We ran PBEsol on rescaled r²SCAN geometries on interstitial chlorine diffusion in AlCTi2 [P63/mmc] (remark: not checked against measurements; a lower path may have been missed) and found that its energy barrier to diffusion parallel to the (001) plane uncorrected for zero-point vibrations is 1.02 eV and its energy barrier to diffusion parallel to the (001) plane with zero-point vibrational energy from r2SCAN is 1.00 eV.
When interstitial carbon diffusion in TiB2 (titanium diboride) [P6/mmm] is calculated with r²SCAN (remark: not checked against measurements; one hop wasn't confirmed by a DFT saddle, so a barrier may be higher; reaching this path from the most stable site may cost more), the energy barrier to diffusion parallel to the (001) plane uncorrected for zero-point vibrations is 0.17 eV and the zero-point-corrected activation energy for migration in the (001) plane is 0.12 eV.
We ran PBEsol on rescaled r²SCAN geometries on O migration by the interstitial mechanism in NbSi2 [P6222] (remark: not checked against measurements; reaching this path from the most stable site may cost more) and found that its energy barrier to diffusion parallel to the (001) plane uncorrected for zero-point vibrations is 0.44 eV and its energy barrier to diffusion parallel to the (001) plane with zero-point vibrational energy from r2SCAN is 0.42 eV.